DFT results

Calculations on a (110) slab of KHgTlTe (F-43m, cubic) (thickness t = 5.7 Å) with TASK (remark: doubtful: the cells may differ in a second way, such as a distortion that only some of them made, so their differences needn't come from the stated change) yield a VBM depth below vacuum of 3.6 eV. With DFT-PBEsol, we obtain for KTaN2 (I-42d, tetragonal) an electron effective mass of 0.58 m_0. Calculations on a (010) slab of Y2IrSi2 (C2/m, monoclinic) (thickness t = 6.3 Å) with DFT-HSE06 (remark: doubtful: it includes the strain energy of another functional's geometry) yield an E_surf of 1.9 J m⁻². With DFT-PBEsol, we obtain for a (100) slab of Cs2SnBr4I2 (I4/mmm, tetragonal) (thickness t = 15.9 Å) a VBM depth below vacuum of 6.3 eV. With r²SCAN+rVV10, we obtain for a (100) slab of TiNi2Al5 (I4/mmm, tetragonal) (thickness t = 9.8 Å) a vacuum work function of 4.6 eV. Calculations on Ca2Ag2CuNi7 (Pm, monoclinic) with DFT-r2SCAN yield a density of states N(E) averaged over approximately EF ± 0.4 eV of 0.971 states/eV per atom, a G_VRH of 57.46 GPa, a VRH Young's modulus of 149.9 GPa, an E_mix (ref. CaAgCu4 and CaAgNi4, both F-43m) of 3.490 meV/atom, a Poisson's ratio from the Hill-averaged bulk and shear moduli of 0.304 and a speed of sound (longitudinal, polycrystalline) of 5.161 km/s. Calculations on a neutral interstitial Cu atom (Cu_i) in GaAl3PAs3 (P3m1, trigonal) (pure-element reservoirs, 32-atom supercell) with DFT (LDA) (remark: doubtful: it includes the strain energy of another functional's geometry) yield a defect formation energy of 1.6 eV. Calculations on substitutional Pb on the Co site (Pb_Co) in AuCoS2 (P63/mmc, hexagonal) (on 1 of 8 sublattice sites) with DFT-r2SCAN yield a calculated widest DOS gap near the Fermi level EF of 0.358 eV and a calculated HOMO-LUMO gap of 0.000 eV.